Computed values

| Formula | Space group | System | Theory | Remark | Result |
|---|---|---|---|---|---|
| MnPdCuGe2 | I-4m2 | - | N12 | - | density of states within about 0.2 eV of the Fermi level 0.411 states/eV per atom; spin polarisation near the Fermi level -8.64 %; largest spin moment on one atom 3.378 μB |
| SrLaZn2Si2 | P-3m1 | - | HSE06 hybrid DFT | doubtful: the average over energy may be far from the value at the Fermi level itself, and can even change the other way | density of states within about 0.2 eV of the Fermi level 0.333 states/eV per atom |
| Ag2AuSn2 | P3m1, #156 | using the Pd2AuSn2 cell parameters | r2SCAN+SOC | - | density of states within about 0.2 eV of the Fermi level 0.309 states/eV per atom |
| YZrTe | P4/nmm, #129 | - | r2SCAN meta-GGA | - | density of states within about 0.2 eV of the Fermi level 0.484 states/eV per atom; Drude plasma energy (mean over directions) 3.705 eV; Drude plasma energy (in the basal plane) 4.146 eV; Drude plasma energy (along c) 2.610 eV; resistivity times mean free path, ρλ (mean over directions) 19.62 10⁻¹⁶ Ω m²; resistivity times mean free path, ρλ (in the basal plane) 16.61 10⁻¹⁶ Ω m² |
| BaAsSi | P-6m2, #187 | - | HSE06 hybrid DFT | - | density of states within about 0.2 eV of the Fermi level 0.342 states/eV per atom; mean Fermi velocity 8.353 10⁵ m/s |
| Ti4N3O | Cmmm, #65 | - | AM05 | - | density of states within about 0.2 eV of the Fermi level 0.387 states/eV per atom |
| ordered Si0.5Ge0.125Sn0.375 | Cm, #8 | - | v2-sregTM | - | density of states within about 0.2 eV of the Fermi level 0.022 states/eV per atom |
| Nb2IrCo5 | Amm2, #38 | - | r2SCAN+rVV10 | - | density of states within about 0.2 eV of the Fermi level 0.774 states/eV per atom |
| A15 Zr3Au | Pm-3n, #223 | - | r2SCAN+SOC | - | density of states within about 0.2 eV of the Fermi level 0.900 states/eV per atom |
| LaGa6Zn | P4/mmm, #123 | - | WC | - | density of states within about 0.2 eV of the Fermi level 0.338 states/eV per atom |
| SrCa3Cu | Pm-3m, #221 | using the SrCa3Pt cell parameters | GGA-PBEsol | doubtful | density of states within about 0.2 eV of the Fermi level 1.143 states/eV per atom |
| ScHfSb | P4/nmm, #129 | - | HSE06 hybrid DFT | - | density of states within about 0.2 eV of the Fermi level 0.619 states/eV per atom |
| ScZrIn | P63/mmc, #194 | - | r2SCAN meta-GGA | - | density of states within about 0.2 eV of the Fermi level 1.343 states/eV per atom; Drude plasma energy (mean over directions) 3.504 eV; Drude plasma energy (in the basal plane) 2.620 eV; Drude plasma energy (along c) 4.807 eV; resistivity times mean free path, ρλ (mean over directions) 11.67 10⁻¹⁶ Ω m²; resistivity times mean free path, ρλ (in the basal plane) 17.70 10⁻¹⁶ Ω m² |
| SrLaCo | Cmcm, #63 | - | PBEsol+SOC | doubtful: the average over energy may be far from the value at the Fermi level itself, and can even change the other way | density of states within about 0.2 eV of the Fermi level 0.974 states/eV per atom |
| C15 Laves phase TaV2 | - | biaxially strained by +1.6% in the (111) plane | HSE06 hybrid DFT | - | density of states within about 0.2 eV of the Fermi level 0.988 states/eV per atom; energy relative to the unstrained cell 0.529 meV/atom; mean in-plane stress, positive in tension 2.054 GPa |
| B11 TiAg | P4/nmm, #129 | uniaxially strained by +2.4% along [110] | GGA-PBEsol | - | density of states within about 0.2 eV of the Fermi level 0.429 states/eV per atom; mean Fermi velocity 3.929 10⁵ m/s; energy relative to the unstrained cell 2.291 meV/atom; uniaxial stress, positive in tension 1.817 GPa |